According to r²SCAN+rVV10, Ca<sub>3</sub>SbP (R3c, no. 161) has an abs(C<sub>Q</sub>) for Sb of 63.7 MHz, a highest NQR transition frequency for Sb of 19.1 MHz, a principal component of the electric field gradient at the phosphorus site of -0.25 ×10²¹ V/m² and a quadrupole asymmetry parameter for phosphorus of 0.00.
According to r²SCAN, PtPd<sub>2</sub>Se<sub>4</sub> (Imma, no. 74) has a resistivity × MFP, worst axis of 38.8 ×10⁻¹⁶ Ω m².
At the r²SCAN level, PdSb<sub>2</sub> (Pnnm, no. 58) shows a C<sub>abs</sub>/V of a small sphere in water (400–700 nm) of 11 μm²/μm³ and a C<sub>abs</sub>/V of a small sphere in water (700–1350 nm) of 4.1 μm²/μm³.
According to r²SCAN+U, NpRbSbO<sub>6</sub> (Imma, no. 74) has a ⟨q<sub>Bader</sub>⟩(Rb) of 0.92 e, a ⟨q<sub>Bader</sub>⟩(Np) of 2.90 e, a ⟨q<sub>Bader</sub>⟩(Sb) of 3.12 e and a ⟨q<sub>Bader</sub>⟩(O) of -1.16 e.
At the r²SCAN level, PtIr<sub>2</sub> (P-3m1, no. 164) shows a N(E<sub>F</sub>) with SOC of 1.10 per eV per atom and a cohesive energy with SOC of 5.93 eV atom⁻¹.
According to r²SCAN, ZrRhLi<sub>4</sub>O<sub>6</sub> (C2, no. 5) has a spin splitting between the valence band edges of 0.21 eV and a fully spin-polarised energy range at the bottom of the conduction band of 2.05 eV.
According to r²SCAN, Zn<sub>4</sub>AgTi (P6/mmm, no. 191) has a d<sub>NN</sub>(Zn–Zn) of 2.45 Å, a shortest Ti–Zn distance of 2.82 Å and a shortest Ag–Zn distance of 2.89 Å.
At the r²SCAN+rVV10 level, ScAs3S6 (P21/m) shows an elastic tensor component C<sub>11</sub> of 44.9 GPa, an elastic tensor component C<sub>12</sub> of 24.0 GPa, an elastic tensor component C<sub>13</sub> of 17.2 GPa, an elastic tensor component C<sub>22</sub> of 116 GPa, an elastic tensor component C<sub>23</sub> of 21.4 GPa and an elastic tensor component C<sub>33</sub> of 25.0 GPa.
At the r²SCAN level, Sr2Zn6In (P-3m1) shows a bulk modulus K of 50 GPa.
At the r²SCAN level, Al<sub>2</sub>ScY (P4/mmm, no. 123) shows an interband ε<sub>2</sub> at 0.5 eV of 7.7, an interband ε<sub>2</sub> at 0.75 eV of 12, an interband ε<sub>2</sub> at 1 eV of 18, an interband ε<sub>2</sub> at 1.25 eV of 26, an interband ε<sub>2</sub> at 1.5 eV of 41 and an interband ε<sub>2</sub> at 2 eV of 29.
At the r²SCAN level, Ti<sub>4</sub>La<sub>2</sub>O<sub>11</sub> (C2/c, no. 15) shows an occupation n_5d per La atom of 1.1, a La 5d-band center vs. VBM (occupied states) of -2.48 eV, an occupation n_4f per La atom of 0.2, a La 4f-band center vs. VBM (occupied states) of -1.45 eV, an occupation n_3d per Ti atom of 2.0 and a Ti 3d-band center vs. VBM (occupied states) of -2.70 eV.
At the r²SCAN level, InZnPd (Cmcm, no. 63) shows a free-carrier plasma energy without interband screening of 6.30 eV, a minimum unscreened ħω_p over polarizations of 5.09 eV, a lowest plasmon frequency of 12.33 eV, a localised surface plasmon Q factor (−ε<sub>1</sub>/ε<sub>2</sub>) for 633 nm light of 0.29, an opaque-surface solar absorptance α<sub>sol</sub> of 32 % and a visible light transmittance of a 10 nm film of 25 %.
At the r²SCAN level, ordered Sr<sub>0.5</sub>Ca<sub>0.5</sub>GaSn (P6<sub>3</sub>/mmc, no. 194) shows a C<sub>abs</sub>/V of a small sphere in water (400–700 nm) of 10 μm²/μm³ and a C<sub>abs</sub>/V of a small sphere in water (700–1350 nm) of 1.5 μm²/μm³.
At the r²SCAN level, Na<sub>3</sub>GaS<sub>3</sub>O<sub>12</sub> (R-3, no. 148) shows a conduction-band effective mass of 0.68 m_e.
At the r²SCAN level, InAu<sub>2</sub>Sb (R-3m, no. 166) shows a ⟨q<sub>Bader</sub>⟩(Au) of -0.67 e, a ⟨q<sub>Bader</sub>⟩(In) of 0.78 e and a ⟨q<sub>Bader</sub>⟩(Sb) of 0.56 e.
According to r²SCAN, InAuPt<sub>2</sub> (P4/mmm, no. 123) has a 5d-projected local density of states at the Fermi level per eV per platinum atom of 0.21, a 5d-projected local density of states at the Fermi level per eV per gold atom of 0.042, a 5s-projected local density of states at the Fermi level per eV per indium atom of 0.082 and a 5p-projected local density of states at the Fermi level per eV per indium atom of 0.15.